Simulation summary

Q: What does PBEsol give for CGe5Si6 in No. 156 (+1.5% (0001) biaxial strain)?
A: The average volume per atom is 20.0 Å^3/atom.

Q: What does PBE give for HgZnTe2 (mercury zinc telluride) in No. 156 (remark: without LO-TO splitting)?
A: The maximum zone-center phonon frequency (no LO-TO splitting) is 162 cm^-1.